Calculations on the reaction SiH2* → SiH* + H* (decomposition of an adsorbed fragment; the group's H moves to a surface Si atom that is bonded to its site) bridging neighbouring atoms of two dimers in one row (Si and Si) on otherwise clean 2×1-reconstructed Si(001) under an in-plane strain of −1.5% (2.29 nm² cell) with r2SCAN+rVV10 (remark: a state with two lone dangling bonds may have a lower, spin-polarized form; its electronic state is in doubt) yield a r(H-Si), bond formed, in the product geometry of 1.49 angstrom.